We ran r2SCAN+SOC on merwinite (Ca3MgSi2O8) and found that its valence spin splitting is 0.00 meV, its valence spin splitting coefficient α is 0.00 eV Å, its conduction spin splitting is 0.00 meV and its conduction spin splitting coefficient α is 0.00 eV Å.